First-principles data

[RPBE] Al adatom on the terminating Zr layer of the P6/mmm Zr4Al3(10-10) slab, ideal cut, lowest-energy termination (remark: the same calculation in r2SCAN missed its lab check on pure metals' adatoms; uses lower magnetic states in which it wasn't relaxed): migration barrier (along [001]) = 0.86 eV, activation energy of diffusion, formation plus migration (along [001], stoichiometric crystal at 300 °C) = 1.48 eV, migration barrier (across [001]) = 1.09 eV, activation energy of diffusion, formation plus migration (across [001], stoichiometric crystal at 300 °C) = 1.72 eV
[a collision-limit estimate on PBE0-D3(BJ)] gas-phase reaction AuCl(C2H4) → AuCl + C2H4 (remark: not checked against measurements): log10 of an upper bound on the high-pressure rate constant in s⁻¹ (200 °C) = -4.9, log10 of an upper bound on the high-pressure rate constant in s⁻¹ (300 °C) = -1.0, log10 of an upper bound on the high-pressure rate constant in s⁻¹ (400 °C) = 1.8
[r²SCAN+rVV10 on r²SCAN geometries] additional Co atom dissolved in a-SiC:H (42% H), charge +2, Fermi level at mid-gap, mean over cells' lowest sites (remark: not checked against measurements; the glass is a bond-switching model; charge or spin leaves the guest in some cells): solution energy (against bulk Co) = 4.09 eV, solution energy (against a free Co atom) = -0.80 eV
[rev-vdW-DF2] SiClOCH(CH3)2* dissociation to CH3CH(CH3)O* and SiCl* on the silicon-terminated (021) surface of C49-phase TiSi2 (a < c < b setting): O-Si distance in the transition state (breaking bond) = 2.27 Å, magnitude of the transition state's imaginary frequency (rigid slab) = 170 cm-1, net Bader charge on the adsorbate in the transition state = -0.76 e, zero-point correction to the forward barrier = -0.03 eV
[PBE0-D3(BJ)//ωB97X-D3(BJ)] homogeneous gas-phase silylation step TiF4 + SiHCl3 → Ti(SiCl3)F3 + HF (remark: not checked against measurements): reaction enthalpy at 298 K = 182.1 kJ/mol
[r²SCAN] GaN (P63mc) with Si on 2.08% of the N sites (9.2×10²⁰ cm⁻³), periodic array of neutral dopants, at the undoped r2SCAN lattice, no spin-orbit coupling (remark: not checked against measurements): shift of the conduction band edge on doping (aligned at the host's cores) = 0.102 eV, spectral weight kept by the conduction band edge = 94 %, share of the conduction band edge on Si = 0.8 %, spin splitting of the conduction band edge (minority minus majority) = 0.013 eV
[LDA on r²SCAN geometries] InP (indium(III) phosphide) in F-43m, anti-phase boundary on the (110) plane, after sliding sideways from the ideal structure, under 2% tensile biaxial strain in the plane (remark: not checked against measurements): fault energy = 357 mJ/m²
[ωB97M-V//ωB97X-D3(BJ)] gas-phase reaction Zr(N(CH3)2)4 + cyclo[NHSiH2NHSiH2] → Zr(cyclo[NSiH2NHSiH2])(N(CH3)2)3 + HN(CH3)2, second reactant: a molecular model of a silazane ring of two Si; surface modeled: silicon nitride (remark: not checked against measurements; a structure keeps a stray imaginary mode): reaction enthalpy at 298 K = -31.6 kJ/mol, Gibbs energy of reaction at 100 °C and 1 bar = -33.3 kJ/mol, Gibbs energy of reaction at 200 °C and 1 bar = -33.7 kJ/mol, Gibbs energy of reaction at 300 °C and 1 bar = -33.9 kJ/mol, Gibbs energy of reaction at 400 °C and 1 bar = -34.1 kJ/mol